crystal, symmetry, theory, theoretical 1L band gap [eV]
Ag2ThI8, "C2/m, no. 12", hybrid DFT (HSE06), 2.47
MgI2, P-3m1, hybrid DFT (HSE06), 4.62
TlMnGe2Cl8, "P-1, no. 2", hybrid DFT (HSE06), 1.96
Cu2TcCl6, "R-3, no. 148", hybrid DFT (HSE06), 1.92
Zn2P2S6, "R-3, no. 148", hybrid DFT (HSE06), 3.39
BaCdSn2F8, "P2/m, no. 10", hybrid DFT (HSE06), 5.53
PdIrTe4, "P2/m, no. 10", r²SCAN+rVV10, 0.00
Mn(PF6)2, P-1, hybrid DFT (HSE06), 7.37
NiMn2Te6, P-31m, r²SCAN+rVV10, 0.00
UP2O6F2, "P-3m1, no. 164", hybrid DFT (HSE06), 3.37
Ba8Pt3Cu, "R-3m, no. 166", r²SCAN+rVV10, 0.00
ordered CaI0.5Cl1.5, "C2/m, no. 12", hybrid DFT (HSE06), 5.45
BiGaCl, "P-1, no. 2", hybrid DFT (HSE06), 1.57
Mn2GeI6, "P-31m, no. 162", hybrid DFT (HSE06), 3.59
InGeSe3, "P-31m, no. 162", hybrid DFT (HSE06), 2.25
MgGeO3, "P21/m, no. 11", hybrid DFT (HSE06), 5.76